Computed values

C14 HfAl2 [P6_3/mmc] | PBEsol (remark: doubtful: the average over energy may be far from the value at the Fermi level itself, and can even change the other way) | density of states within about 0.4 eV of the Fermi level: 0.357 states/eV per atom
CoZn [P6/mmm], spin-paired calculation | WC (remark: doubtful) | density of states within about 0.4 eV of the Fermi level: 1.427 states/eV per atom